Simulation summary

1. Cu2Cr3HfS8 [Pmna]: r2SCAN ΔE$_f$ -1.07 eV atom⁻¹